{"compound": "amorphous Al2O3 surface with an OH density of 7.2 nm⁻²", "system": "reaction C2H5O* + H2 → C2H6O + H* at a full inhibitor layer of iodoethane (bound by EtI + H* → C2H5* + HI; 4.5 per nm²), surface cell area 1.11 nm²", "method": "r2SCAN+rVV10", "remark": "one patch of a glass that a learned potential made; the slab has a lower form", "length of the new H-Al bond in the product [Å]": 1.75}